Computed values

At the optB86b-vdW level, rhombohedral ZrBr2 (R3m) shows a calculated ΔE (lowest direct gap − fundamental gap, free-standing 1L) of 0.68 eV, a monolayer ionization potential of 3.86 eV, a vacuum level difference across the freestanding monolayer of 0.00 eV, a calculated ΔEg (free-standing 1L − bulk) of 0.21 eV and a net magnetic moment per unit area of a freestanding monolayer of 0 μB per nm².